First-principles data

Crystal, Space group, Case, Method, Result
La2LiO6P, C2, -, r2SCAN+rVV10, energy of formation -3.25 eV per atom
B3BeY2, Pmm2, -, r2SCAN meta-GGA, largest atomic moment 0.08 μB; magnetisation 0.06 T; size of the spin polarisation at Fermi level 1 %
BaF22Sb2Xe5, Fmmm, -, r2SCAN meta-GGA, computed band gap 3.42 eV
tungsten aluminum boride MAB phase, -, -, DFT (PBEsol), density 10.68 g/cm³; states at Fermi level 0.20 per eV per atom
alpha-sodium antimony disulfide, -, -, r2SCAN meta-GGA, mean electron mass 0.42 electron masses
CsO2Y, P6_3/mmc, -, r2SCAN meta-GGA, density 5.71 g/cm³; energy above competing phases -40 meV/atom; cohesive energy 5.51 eV/atom
Ca2Pt2Sb, C2/c, -, "r2SCAN, from the optical spectrum", plasma energy of the free electrons 3.06 eV
cubic perovskite cesium calcium chloride, -, -, the Bethe-Salpeter equation (on r2SCAN's bands), binding energy of the lowest singlet exciton by the Bethe-Salpeter equation 1.348 eV; height of the first bright exciton above the lowest singlet 92 meV; separation of the lowest singlet from the first that isn't dark 92 meV; total oscillator strength of the first bright exciton 9.62 per nm³; best-polarised oscillator strength of the first bright exciton 9.6 per nm³
STeTi, P3m1, -, vdW-DF3-opt2, energy above competing phases 32 meV/atom; states at Fermi level 0.45 per eV per atom
NiSi2AsP2, Imm2, -, DFT (PBEsol), energy of formation -0.23 eV per atom
B3C4CaN, Pmm2, -, r2SCAN meta-GGA, mean electron mass 0.44 electron masses
K3VO4, I-42m, -, r2SCAN meta-GGA, density 2.61 g/cm³; energy above competing phases 57 meV/atom; cohesive energy 4.64 eV/atom
CdInRh2, P4/mmm, -, r2SCAN meta-GGA, energy of formation -0.38 eV per atom
Ho2MgSi2, P4/mbm, -, r2SCAN meta-GGA, density 6.41 g/cm³; energy above competing phases -51 meV/atom; states at Fermi level 0.27 per eV per atom
Ca2IP, R-3m, -, r2SCAN+rVV10, density-of-states mass of the electrons 1.15 mₑ; electron mass in the lightest direction 0.45 mₑ; electron mass in the heaviest direction 0.51 mₑ; electrons' distance to the next band at their edge 1.45 eV; density-of-states mass of the holes 2.78 mₑ; hole mass in the lightest direction 1.67 mₑ
Au2BaP4, Fddd, -, r2SCAN meta-GGA, electronic permittivity 11.91
IrLaSi2, Cmcm, -, r2SCAN meta-GGA, phonon-limited resistivity at 300 K along the best direction 21.69 μΩ cm; ratio of the highest to the lowest resistivity by direction 4.89; phonon-limited resistivity at 77 K by Ziman's formula in r2SCAN 4.92 μΩ cm; rise of the phonon-limited resistivity with temperature at 300 K in r2SCAN 0.371 % per K; Drude lifetime of the electrons at 300 K in r2SCAN 7.0 fs; plasma energy in r2SCAN 4.67 eV
YCuCl, P-3m1, -, r2SCAN meta-GGA, width of the clear window above the lowest plasmon 0.00 eV; width of the hyperbolic range of photon energy 0.36 eV; chroma C* 33; lightness L* 60; redness a* 27; yellowness b* 20
HgLi8, P-31m, O interstitial, r2SCAN meta-GGA, binding energy of one added O atom 5.58 eV; volume that one added O atom takes up 0.8 Å³; change of the cell's net moment with one O atom added 0.00 μB
AgK2S4V, Fddd, -, r2SCAN+rVV10, density 2.99 g/cm³; energy above competing phases -12 meV/atom; cohesive energy 3.89 eV/atom
BaGaSn, P3m1, -, r2SCAN+rVV10, share of sunlight that a flat surface absorbs 57 %; plasmonic quality −ε1/ε2 at 800 nm 0.00
ZnIn2ZrS4, P2/m, -, r2SCAN+rVV10, volume 21.9 Å³ per atom
CaSr3Tl12, Im-3m, -, r2SCAN meta-GGA, net moment 0.00 μB per atom
HfS2SeSr, Pnma, -, r2SCAN+rVV10, "hole mass in the heaviest direction 4.44 mₑ; holes' distance to the next band at their edge 0.10 eV; electrons' least distance to the next band, among the states near their edge 0.08 eV; holes' least distance to the next band, among the states near their edge 0.00 eV; distance from the electrons' edge to the other spin's 0.00 eV; distance from the holes' edge to the other spin's 0.00 eV"
Zr2MoO4(PO4)2, Pbcn, -, r2SCAN meta-GGA, "electronic permittivity 3.11; lowest optical vibration 37 cm⁻¹; highest vibration at Γ, with the longitudinal shift 1217 cm⁻¹; largest principal refractive index 1.78; largest principal Born charge of Zr 6.38 e"
C6PdSiSr2, R3m, "wavelength: 800, thickness: 10", "PBEsol, for the best-conducting or the mean polarisation", energy of the lowest plasmon for the best-conducting or the mean polarisation 16.00 eV
BaKP, F-43m, -, r2SCAN+rVV10, net moment 0.00 μB per atom
MoS4W, Pmm2, -, r2SCAN+D4, volume 19.9 Å³ per atom
Pt2Ta, Cmcm, -, DFT (PBEsol), phonon-limited resistivity at 300 K along the best direction 19.04 μΩ cm; ratio of the highest to the lowest resistivity by direction 1.61; resistivity at 300 K of a square wire 8 nm wide 36.6 μΩ cm
barium iodide, Fm-3m, -, DD-r2SCANH with spin-orbit coupling, excess of the least direct gap over the band gap by DD-r2SCANH 0.00 eV
matlockite-type bismuthyl bromide, -, -, a fit to the RPA's screening (on r2SCAN's bands), inverse range of the screening 1.27 Å⁻¹
RhSnY, P-62m, -, linear response in PBEsol, electron-phonon coupling λ 0.56